1. GaP (gallium phosphide) in P6_3mc, No. 186, I2 stacking fault on (0001): LDA on r²SCAN geometries step in an electron's potential energy across the fault (going towards the cation face) 0.015 eV
2. ZnS (zinc sulfide) in F-43m, No. 216, intrinsic stacking fault on (111), 3% out-of-plane tensile strain, with work against the resulting constant stress counted in the energy: PBEsol on r²SCAN geometries step in an electron's potential energy across the fault (going towards the cation face) 0.012 eV